Calculated properties

* KNbN2 [C2/c, #15]: r²SCAN+rVV10 net moment 0.00 μB/atom
* Zn2SiSe4 [I-4, #82]: r²SCAN+rVV10 net moment 0.00 μB/atom
* L10 Ni2FeGa [I4/mmm, #139]: r²SCAN net moment 1.06 μB/atom; vs expt.: Ni2FeGa (orthorhombic martensite): saturation moment per atom = 0.792 μB (5 K)
* MnNi3Sn2 [P-3m1, #164]: r²SCAN net moment 0.00 μB/atom
* MnInReO7 [P-3, #147]: r²SCAN+U+rVV10 (remark: the magnetic order is undecided) net moment 0.30 μB/atom
* NaMg2GaTe4 [C2/m, #12]: r²SCAN+rVV10 net moment 0.00 μB/atom
* Al4Si12C15 [I-43m]: HSE net moment 0.00 μB/atom
* TaFe2Be3 [P6/mmm]: GGA-PBEsol net moment 0.00 μB/atom
* Sc3Ir [Cmcm, #63]: r²SCAN net moment 0.00 μB/atom
* BaCu2O4 [Cmmm]: r²SCAN+U net moment 0.00 μB/atom
* Y4Ga3Te [Cmcm]: r²SCAN (remark: the magnetic order is undecided) net moment 0.11 μB/atom
* Li15IrNb2O15 [C2/m]: r²SCAN (remark: the magnetic order is undecided) net moment 0.06 μB/atom
* Zr4Os7Ge6 [Im-3m, #229]: r²SCAN net moment 0.00 μB/atom
* Mg13Mn14O42 [R-3, #148]: r²SCAN+U net moment 0.58 μB/atom
* Sr7BeMn16F48 [Cm, #8]: HSE (remark: the magnetic order is undecided) net moment 0.00 μB/atom
* Co3Sb4O6F6 [R3, #146]: r²SCAN+U net moment 0.00 μB/atom